First-principles data

| Formula | Symmetry | Method | Remark | Result |
|---|---|---|---|---|
| tetragonal Mo2CuAl5 | P-4m2 | DFT-r2SCAN | - | ρ_calc 5.63 g/cm^3; formation energy with respect to competing phases -18 meV per atom; E_coh 4.50 eV per atom; electronic density of states at the Fermi level N(EF) 0.05 per eV per atom |
| GaP grown at 800 °C with anion share 0.55, incorporating 41% GaAs and 10^19.8 beryllium atoms per cm³ | - | VASP (PBEsol with hybrid band edges) | - | log10 of the free hole concentration p in cm⁻³ 19.50; acceptor ionization energy EA 0.0314 eV; dopant supersaturation 0.0622 eV |
| tetragonal Na3MgSbSe | P4/nmm | r2SCAN+rVV10 | - | computed band gap Eg 1.60 eV |
| monoclinic Gd3Y2Pt2Pb | C2/m | DFT-r2SCAN | the magnetic order is undecided | magnetic moment 0.00 Bohr magnetons per atom |
| monoclinic CdAs2H6I2 | C2/m | r2SCAN+rVV10 | - | magnetic moment 0.00 Bohr magnetons per atom |
| tetragonal Pt2BeB2(1 0 5) | I4/mmm | DFT-PBE | - | E_surf 0.97 J/m2 |
| Ni Σ5(310) with Cl | - | VASP (PBEsol) | - | grain boundary formation energy -0.125 J/m2; segregation energy E_seg -1.84 eV per solute; embrittling potency 2.87 eV per solute; energy of segregation of the least tightly bound solute -1.84 eV |
| TlSbO2 | P21/m | r2SCAN+rVV10 | - | ρ_calc 7.26 g/cm^3; E_coh 3.91 eV per atom |
| rhombohedral CoAl3O6 | R-3 | DFT-HSE06 | - | computed smallest direct band-gap energy Eg,dir 4.85 eV |
| Ge_(1−x)Si_x (x = 50%) doped with 10^17.9 cm⁻³ Al and grown at 750 °C | - | VASP (PBEsol with hybrid band edges) | an upper limit | log10 of the compensating charge concentration in cm⁻³ 12 |
| tetragonal AcGaGe(1 0 1) | I41md | DFT-r2SCAN | - | E_surf 0.98 J/m2 |
| monoclinic Sr2Ir2Al | C2/c | DFT-PBE | - | atomic volume 23.5 Å3/atom |